DFT results

ordered Ta₀.₅Nb₀.₅C in P6̄m2, No. 187, +1.6% biaxial strain in the (0001) plane by PET-OMat-S (machine-learned potential) → lowest optical phonon frequency at Γ (imaginary shown as negative) 182.8 cm-1
AgNi₂In in F4̄3m, No. 216 by PBEsol (remark: without LO-TO splitting) → highest Γ-point phonon frequency 203 cm-1
NbGe₂ in Fddd, No. 70 by SCAN (remark: doubtful: it includes the strain energy of another functional's geometry) → heat of formation -0.36 eV/atom; vs experiment: NbGe2 (hexagonal, P6222): formation enthalpy = -87.1 kJ/mol (298 K, derived from disproportionation temperature and thermodynamic data)
Fe₃GeS₄O in P6̄m2, No. 187, +1.2% biaxial strain in the (0001) plane by MACE-MPA-0 (machine-learned potential) → E_strained − E_unstrained 2.098 meV/atom, average in-plane stress (σ_xx + σ_yy)/2 (tensile > 0) 1.564 GPa
L12 LaPb3 in Pm-3m, +2% biaxial strain in the (001) plane, other dimensions held by LDA → electronic DOS in a window of about ±0.2 eV centered on the Fermi energy 0.674 states/eV per atom, E_strained − E_unstrained 8.177 meV/atom, average in-plane stress (σ_xx + σ_yy)/2 (tensile > 0) 2.337 GPa
1H-CaAlSi in P6̄m2, No. 187 by r2SCAN → electronic DOS in a window of about ±0.2 eV centered on the Fermi energy 0.324 states/eV per atom, ⟨v_F⟩ 6.793 10⁵ m/s
TaMo₂S₃Se₃ in P3m1, No. 156 by PBE+D3(BJ) → V/N 18.7 Å3/atom
Li₃In in Fm3̄m, No. 225 by PBEsol → electronic DOS in a window of about ±0.2 eV centered on the Fermi energy 0.397 states/eV per atom, ⟨v_F⟩ 8.469 10⁵ m/s, modulus of rigidity (Hill average) 15.78 GPa, Young's modulus E in the Hill approximation 39.50 GPa, elastic stiffness constant C11 35.00 GPa, elastic stiffness constant C12 22.33 GPa
ZnTeO₄, two-dimensional (2D) nanosheet by HSE06@PBE → calculated min. direct gap 4.139 eV
MgFe2B2 in I4/mmm by PBE (remark: not the ground state) → magnetization M 0.46 Bohr magnetons per atom
HfTiIr2Si4 in Pm, at 3 GPa by PBEsol → electronic DOS in a window of about ±0.2 eV centered on the Fermi energy 0.544 states/eV per atom
YNbO4 in P-4m2 by PBEsol → cell parameter a 3.548 Å, c lattice constant 5.337 Å, density 6.074 g/cm3, average nearest-neighbor distance 2.083 Å; vs experiment: YNbO4 (β-fergusonite, C2/c): density = 5.57 g/cm³ (calculated from cell)
PbHg₄S₅ in Imm2, No. 44, +2% biaxial strain in the (100) plane by PBE → cell parameter a 4.208 Å, unit-cell edge length b 22.48 Å, c lattice constant 6.174 Å, density 6.651 g/cm3, average nearest-neighbor distance 2.632 Å, shortest bond length from S to its first coordination sphere 2.593 Å
HfGeTi₂O₈ in Pmm2, No. 25 by rVV10 → directionally averaged hole effective mass (harmonic mean) 2.041 m0
BiAlS3 in R3c by LDA → V/N 20.4 Å3/atom
MgInAlO₄ in R3m, No. 160 by r2SCAN → heat of formation -2.67 eV/atom